Q: What does GGA-PBEsol give for Na2AgI3 (P-3m1) (+1.6% biaxial strain in the (0001) plane)?
A: The lattice constant a is 4.493 Å, the lattice constant c is 10.66 Å, the density is 4.763 g/cm³, the mean distance to the nearest neighbour is 3.115 Å, the shortest distance from I to its first shell of neighbours is 3.040 Å and the longest distance from I to its first shell of neighbours is 3.208 Å.

Q: What does TPSS give for tetragonal InAl₂PAs₂ (I-4m2, tetragonal) (pressure: 2 GPa)?
A: The calculated smallest direct gap is 1.386 eV.

Task: estimate the GGA-PBE result for Al2PAs (R3m) (at 8 GPa).
Answer: calculated band gap 1.23 eV

When MnSi (P213) is measured, the saturation moment per atom is 0.2 μB (B20, spontaneous moment per Mn; helimagnetic in zero field).
Q: What does LDA give for B20 MnSi (P2₁3, cubic)?
A: The magnetic moment is 0.37 μB per atom.

Q: What does GGA-PBE give for high-temperature Na₂Ti₃Cl₈?
A: The density of states within about 0.4 eV of the Fermi level is 0.570 states/eV per atom, the spin polarisation near the Fermi level is 94.46 % and the largest spin moment on one atom is 1.472 μB.

Q: What does GGA-PBEsol give for monoclinic InGa₄AlN₆ (Cm, monoclinic) ((010)-plane biaxial strain: +2%)?
A: The electron effective mass is 0.15 electron masses.

Q: What does GGA-PBE give for TaNbP2 (P-6)?
A: The density of states within about 0.4 eV of the Fermi level is 0.410 states/eV per atom.

Task: estimate the rigid-ion Morse (force field) result for orthorhombic GeSiO₄ (Pmn2₁, orthorhombic) ((001)-plane biaxial strain: +1.6%).
Answer: volume 9.0 Å³ per atom